Computed values

We ran r2SCAN+rVV10 on a freestanding (100)-oriented HfO2 thin film 6 cation layers thick, cut from the ferroelectric orthorhombic Pca2_1 phase (polar c direction, nothing adsorbed, each 51 Å² 1×2 cell with 1 O vacancy and 1 Be in place of Hf, Be in the top cation plane) (remark: this method missed its lab check; the doped film is only metastable; the doped film is only metastable with the dopants in the middle; includes a rearrangement of a face with the dopants in the middle) and found that its segregation energy from the film's middle (negative if favorable) is -2.024 eV per Be.